Computed values

According to r2SCAN meta-GGA, the (010) surface of monoclinic Cd3ZnS3Te in Cm, no. 8 (4.1 Å film) has a calculated band gap of 2.83 eV.
At the HISS level, CdHgSe2 in Cm shows a calculated band gap of 0.95 eV.
According to GGA-PBEsol, the (010) surface of monoclinic HfTa2MoC4 in C2/m, no. 12 (7.9 Å film) has a calculated band gap of 0.00 eV.
At the r2SCAN meta-GGA level, a sheet of ZrSeTe in P21/m (1 layer) (remark: doubtful: the gap is so narrow that the bands may be crossed or inverted) shows a calculated band gap of 0.12 eV.
At the r2SCAN meta-GGA level, the (100) surface of orthorhombic BaAu in Pnma, no. 62 (12.4 Å film) shows a calculated band gap of 0.00 eV.
According to r2SCAN-L, monoclinic Sc4SbTeSe2 in P2/m, no. 10 has a calculated band gap of 0.00 eV.
At the HSE06+D3 level, a 2D sheet of monoclinic SnTeS4 in C2/m, no. 12 (2 layers) shows a calculated band gap of 1.33 eV.
According to DFT-LDA, tetragonal BaSr4Zn in P4/mmm, no. 123 has a calculated band gap of 0.00 eV.
At the r2SCAN+rVV10 level, Li2Ba2ZrS5 in C2/m shows a calculated band gap of 1.28 eV.
At the r2SCAN meta-GGA level, the (110) surface of tetragonal Nb5Mo4Ru in P4/mmm, no. 123 (6.8 Å film) shows a calculated band gap of 0.00 eV.
According to r2SCANh, orthorhombic K2LiSb in Cmcm, no. 63 has a calculated band gap of 1.63 eV.
According to GGA-PBEsol, the (0001) surface of rhombohedral Ti3Mo2 in R-3m, no. 166 (18.3 Å film) has a calculated band gap of 0.00 eV.